Simulation summary

Q: What does r2SCAN give for Si segregated to the Σ3 (112)[1-10] coherent twin STGB in body-centred cubic Mo (Mo-site substitution, solute areal density 8.22 nm⁻²)?
A: The nearest-neighbour Si–Mo spacing (minimum) is 2.57 angstrom, the nearest-neighbor Si-Si distance (shortest) is 2.73 angstrom, the Bader charge qB of the Si impurity is -0.40 e and the Δδn (normal expansion, relative to clean GB) is -0.25 angstrom.